Simulation summary

## low-density a-InGaZnO₄ (ρ = 5.53 g/cm³), O atom (bonded to 1 Ga and 3 Zn; 4.00 Å from the defect) at interstitial H (charge +1; as a hydroxyl; nearest metals Zn at 2.4 Å, Zn at 2.4 Å, Zn at 2.4 Å, Ga at 2.4 Å and In at 2.7 Å)
HSE06 on r2SCAN geometries results
remark: such values missed their lab check; a learned potential made the glass
quadrupole coupling C_Q of ¹⁷O: 4.18 MHz